Computed values

[DFT-PBEsol] cubic Laves phase Al2Y (remark: not checked against measurements): areal ballistic conductance for transport normal to the (001) plane = 0.436 ×10¹⁵ S/m², areal ballistic conductance for transport normal to the (110) plane = 0.444 ×10¹⁵ S/m², areal ballistic conductance for transport normal to the (111) plane = 0.436 ×10¹⁵ S/m², ballistic conductance per area, mean over all planes = 0.443 ×10¹⁵ S/m²